First-principles data

DFT-PBEsol predicts that B11 TiCu (ε_[110] = -1.5%, uniaxial) (remark: doubtful) has a longitudinal stress in uniaxial tension (+) or compression (−) of -2.737 GPa.

DFT-r2SCAN gives CuGaW$_{2}$O$_{8}$ [P2] (ε_[001] = -3.6%, uniaxial) a longitudinal stress in uniaxial tension (+) or compression (−) of -8.363 GPa.

rev-vdW-DF2 predicts that GeGa$_{4}$Te$_{7}$ [P-3m1] (ε_[1-100] = -2%, uniaxial) has a longitudinal stress in uniaxial tension (+) or compression (−) of -0.646 GPa.

DFT-PBEsol gives CsSnI$_{2}$Br perovskite [P4/mmm] (ε_[100] = -1%, uniaxial) a longitudinal stress in uniaxial tension (+) or compression (−) of -0.452 GPa.

DFT-PBE gives Cu$_{7}$In$_{3}$ [C2] (ε_[010] = -1%, uniaxial) (remark: doubtful) a longitudinal stress in uniaxial tension (+) or compression (−) of -0.838 GPa.

DFT-PBEsol predicts that HfMoO$_{5}$ [C2/m] (ε_[100] = -1.6%, uniaxial) (remark: doubtful) has a longitudinal stress in uniaxial tension (+) or compression (−) of -1.157 GPa.

rev-vdW-DF2 predicts that Pb$_{8}$SSe$_{7}$ [Amm2] (ε_[100] = +2%, uniaxial) has a longitudinal stress in uniaxial tension (+) or compression (−) of 2.264 GPa.

DFT-PBE predicts that beta-Si$_{3}$N$_{4}$ (ε_[0001] = +2.4%, uniaxial) has a longitudinal stress in uniaxial tension (+) or compression (−) of 10.97 GPa.

DFT-r2SCAN predicts that SiGe$_{7}$ [P3m1] (ε_[0001] = -4.5%, uniaxial) has a longitudinal stress in uniaxial tension (+) or compression (−) of -7.910 GPa.

rev-vdW-DF2 predicts that PtPdSi [F-43m] (ε_[001] = +3%, uniaxial) has a longitudinal stress in uniaxial tension (+) or compression (−) of -0.886 GPa.

SevenNet-l3i5 (machine-learned potential) predicts that Co$_{3}$Pt$_{2}$Pd [P4/mmm] (+1.6% [110] uniaxial strain, lateral dimensions fixed) has a longitudinal stress in uniaxial tension (+) or compression (−) of 3.718 GPa.

DFT-PBE predicts that stannite-type Cu$_{2}$MnSnS$_{4}$ (ε_[100] = -1.5%, uniaxial) (remark: doubtful) has a longitudinal stress in uniaxial tension (+) or compression (−) of -0.357 GPa.

DFT-PBEsol predicts that Au4InBi [R3] (+3% uniaxial strain along [0001], other dimensions held) has a longitudinal stress in uniaxial tension (+) or compression (−) of 3.205 GPa.

DFT-PBEsol gives Fe$_{2}$Pt$_{3}$Ni$_{3}$ [P4mm] (ε_[001] = -2%, uniaxial) (remark: doubtful) a longitudinal stress in uniaxial tension (+) or compression (−) of -3.391 GPa.

DFT-PBE predicts that CsB$_{2}$C$_{6}$ [Amm2] (ε_[010] = -1.6%, uniaxial) has a longitudinal stress in uniaxial tension (+) or compression (−) of -3.415 GPa.

rev-vdW-DF2 predicts that WMo3Te8 [Pmm2] (+2% uniaxial strain along [001], other dimensions held) has a longitudinal stress in uniaxial tension (+) or compression (−) of 2.383 GPa.

DFT-r2SCAN predicts that ZnInAlO$_{4}$ [Imma] (-4.5% [010] uniaxial strain, lateral dimensions fixed) has a longitudinal stress in uniaxial tension (+) or compression (−) of -14.50 GPa.

DFT-PBE gives Ga$_{2}$AlInSb$_{4}$ [Pmm2] (ε_[010] = +4.5%, uniaxial) a longitudinal stress in uniaxial tension (+) or compression (−) of 2.616 GPa.

DFT-PBE predicts that Hf$_{3}$Si$_{3}$N$_{8}$ [R3] (+2.25% [0001] uniaxial strain, lateral dimensions fixed) has a longitudinal stress in uniaxial tension (+) or compression (−) of 8.311 GPa.

DFT-PBEsol gives PdPb$_{4}$ [Ccce] (ε_[010] = +1%, uniaxial) a longitudinal stress in uniaxial tension (+) or compression (−) of 0.419 GPa.

DFT-PBEsol predicts that 2H-CuAlO$_{2}$ (ε_[0001] = -3%, uniaxial) (remark: doubtful) has a longitudinal stress in uniaxial tension (+) or compression (−) of -16.52 GPa.

DFT-PBE gives Ba$_{3}$SrO$_{2}$I$_{4}$ [Cm] (-3.6% [010] uniaxial strain, lateral dimensions fixed) a longitudinal stress in uniaxial tension (+) or compression (−) of -2.158 GPa.

DFT-PBEsol gives NaCuSe [P4/nmm] (ε_[110] = -2.4%, uniaxial) (remark: doubtful) a longitudinal stress in uniaxial tension (+) or compression (−) of -1.345 GPa.

DFT-PBEsol gives Mn$_{3}$NiN [P4/mmm] (+1% [110] uniaxial strain, lateral dimensions fixed) (remark: doubtful) a longitudinal stress in uniaxial tension (+) or compression (−) of 4.353 GPa.

DFT (LDA) gives L12 AuCu$_{3}$ [Pm-3m] (ε_[001] = +3%, uniaxial) (remark: doubtful) a longitudinal stress in uniaxial tension (+) or compression (−) of 3.479 GPa.

DFT-PBEsol gives Ge4TeSe3 [R3m] (+3.6% uniaxial strain along [0001]) a longitudinal stress in uniaxial tension (+) or compression (−) of 1.393 GPa.

DFT-r2SCAN predicts that RbKCa$_{2}$F$_{6}$ [Fm-3m] (+3% [001] uniaxial strain, lateral dimensions fixed) has a longitudinal stress in uniaxial tension (+) or compression (−) of 3.201 GPa.

DFT-PBEsol predicts that CoAgCu2 [Pmm2] (+0.8% uniaxial strain along [001]) (remark: doubtful) has a longitudinal stress in uniaxial tension (+) or compression (−) of 1.049 GPa.

DFT (LDA) predicts that zinc-blende ZnS (ε_[111] = +1%, uniaxial) (remark: doubtful) has a longitudinal stress in uniaxial tension (+) or compression (−) of 1.190 GPa.

DFT-PBEsol predicts that NiCuAl$_{2}$ [Imm2] (ε_[001] = -0.5%, uniaxial) (remark: doubtful) has a longitudinal stress in uniaxial tension (+) or compression (−) of -0.883 GPa.

PBE+D3(BJ) predicts that TiSn$_{2}$S$_{3}$Se$_{3}$ [P3m1] (-2.4% [1-100] uniaxial strain, lateral dimensions fixed) has a longitudinal stress in uniaxial tension (+) or compression (−) of -3.008 GPa.

DFT-PBEsol gives BaIn$_{2}$ [P4/nmm] (ε_[110] = -4.5%, uniaxial) a longitudinal stress in uniaxial tension (+) or compression (−) of -2.487 GPa.